DFT results

When a surface O atom (bonded to 2 Hf, and to Mo of the adsorbate; 0.3 Å below the adsorbate-free surface's top heavy atom) beside intact adsorbed MoF6 on bare monoclinic HfO2(001) (coverage 0.95 per nm²) is calculated with HSE06 ΔSCF on r2SCAN+rVV10 geometries (remark: its lab check passed, but had no case like this; the surface is metastable, as it has a lower form; partly dissociated, with a bond stretched by over 18%; at best metastable, as a reacted form is lower; a bond of the surface opens; less sure, as electrons probably drifted into a level that the hole pulls down), the core-level O 1s binding energy (from the vacuum level of the adsorbate-free surface, calibrated to one measured line) is 537.54 eV and the core-level O 1s binding-energy shift (relative to the substrate's own line) is 1.49 eV.
When the Ge<sub>Si</sub>–Sn<sub>Si</sub> pair in alpha-quartz SiO<sub>2</sub> (P3<sub>2</sub>21) (net spin moment: 1 μB for charge -1, 0 μB for charge -2) is calculated with r²SCAN (remark: the same atoms are lower as another defect; such values missed their lab check), the relaxation energy (charge -1, from the geometry of charge -2) is 1.43 eV, the Huang Rhys factor (charge -1, from the geometry of charge -2) is 42, the effective phonon energy (charge -1, along the -1/-2 configuration coordinate) is 28 meV, the relaxation energy (charge -2, from the geometry of charge -1) is 1.37 eV, the Huang Rhys factor (charge -2, from the geometry of charge -1) is 39 and the effective phonon energy (charge -2, along the -1/-2 configuration coordinate) is 28 meV.